First-principles data

## Sr2Ta2O7 (C2/m)
r2SCAN+SOC results
spin-orbit-induced spin splitting in the valence band: 0.00 meV
valence-band linear Rashba/Dresselhaus spin-splitting coefficient: 0.00 eV Å
spin-splitting energy ΔE (CB): 0.00 meV
spin-splitting parameter α of the conduction band: 0.00 eV Å

## Tl₂HfI₆ (R3̄, No. 148)
r2SCAN+SOC results
spin-orbit-induced spin splitting in the valence band: 0.00 meV
valence-band linear Rashba/Dresselhaus spin-splitting coefficient: 0.00 eV Å
conduction-band split-off energy: 0.19 eV
spin-splitting energy ΔE (CB): 0.00 meV
spin-splitting parameter α of the conduction band: 0.00 eV Å

## CH3NH3SnCl3 (Pm)
r2SCAN+SOC results
spin-orbit-induced spin splitting in the valence band: 26 meV
valence-band linear Rashba/Dresselhaus spin-splitting coefficient: 0.46 eV Å
spin-splitting energy ΔE (CB): 240 meV
spin-splitting parameter α of the conduction band: 1.6 eV Å

## Li₆Br₅Cl (C2/m, No. 12)
r2SCAN+SOC results
spin-orbit-induced spin splitting in the valence band: 0.00 meV
valence-band linear Rashba/Dresselhaus spin-splitting coefficient: 0.00 eV Å
spin-splitting energy ΔE (CB): 0.00 meV
spin-splitting parameter α of the conduction band: 0.00 eV Å

## KTlCO₃ (C2/c, No. 15)
r2SCAN+SOC results
spin-orbit-induced spin splitting in the valence band: 0.00 meV
valence-band linear Rashba/Dresselhaus spin-splitting coefficient: 0.00 eV Å
spin-splitting energy ΔE (CB): 0.00 meV
spin-splitting parameter α of the conduction band: 0.00 eV Å

## KAuH₂ (Pnma, No. 62)
r2SCAN+SOC results
spin-orbit-induced spin splitting in the valence band: 0.00 meV
valence-band linear Rashba/Dresselhaus spin-splitting coefficient: 0.00 eV Å
spin-splitting energy ΔE (CB): 0.00 meV
spin-splitting parameter α of the conduction band: 0.00 eV Å

## Hf₂ON₂ (Cc, No. 9)
r2SCAN+SOC results
spin-orbit-induced spin splitting in the valence band: 28 meV
spin-splitting energy ΔE (CB): 51 meV

## Fr2K5O2Cl3 (I4/mmm)
r2SCAN+SOC results
spin-orbit-induced spin splitting in the valence band: 0.00 meV
valence-band linear Rashba/Dresselhaus spin-splitting coefficient: 0.00 eV Å
spin-splitting energy ΔE (CB): 0.00 meV
spin-splitting parameter α of the conduction band: 0.00 eV Å

## CaAl₄Se₇ (Pmn2₁, No. 31)
r2SCAN+SOC results
spin-orbit-induced spin splitting in the valence band: 3 meV
spin-splitting energy ΔE (CB): 0.00 meV
spin-splitting parameter α of the conduction band: 0.05 eV Å

## CaTiSb(PO₄)₃ (R3c, No. 161)
r2SCAN+SOC results
spin-orbit-induced spin splitting in the valence band: 5 meV
spin-splitting energy ΔE (CB): 0.00 meV

## Ca₆AsP₂Br₃ (C2/m, No. 12)
r2SCAN+SOC results
spin-orbit-induced spin splitting in the valence band: 0.00 meV
valence-band linear Rashba/Dresselhaus spin-splitting coefficient: 0.00 eV Å
spin-splitting energy ΔE (CB): 0.00 meV
spin-splitting parameter α of the conduction band: 0.00 eV Å

## Tl₂TaSCl₅ (I4mm, No. 107)
r2SCAN+SOC results
spin-orbit-induced spin splitting in the valence band: 0.00 meV
valence-band linear Rashba/Dresselhaus spin-splitting coefficient: 0.06 eV Å
spin-splitting energy ΔE (CB): 0.00 meV
spin-splitting parameter α of the conduction band: 0.07 eV Å